Computed values

perovskite modification of LaLuO3, (111) epilayer with +2% biaxial strain, sp. gr. P21/c by r2SCAN+rVV10 (remark: not checked against measurements) → mean bond length of La 2.494 Å, shortest bond of La 2.377 Å, effective coordination number of La 5.8, largest displacement of La from its ideal site 0.30 Å, mean bond length of Lu 2.202 Å, shortest bond of Lu 2.178 Å